Formula, System, Theory, Result
the transition state of the gas-phase addition MoOCl4 + HI → Mo(OH)Cl4I, singlet path, ωB97X-D3(BJ), breaking hydrogen–iodine bond distance 1.86 Å; Mayer bond order (MBO) of the H–I bond being broken 0.56; r(Mo–I) for the bond being formed 2.95 Å; MBO of the forming Mo–I bond 0.73; r(H–O) for the bond being formed 1.25 Å; MBO of the forming H–O bond 0.37
gas-phase reaction HfI4 + Si(OOH)(OSiH3)3 → Hf(OOSi(OSiH3)3)I3 + HI, second reactant: a molecular model of a hydroperoxide; surface modeled: silica, ωB97X-D3(BJ), H–I internuclear separation for the new bond in the second-listed product 1.61 Å; Mayer bond order of the new H-I bond in the second product 0.99